{"compound": "WTaS2Se2", "space_group": "P3m1, #156", "system": "neutral tungsten vacancy, supercell size: 24 atoms", "method": "PBE+D3(BJ)", "mean outward shift of the defect site's first shell of neighbours [Å]": 0.014, "largest shift of a host atom [Å]": 0.114}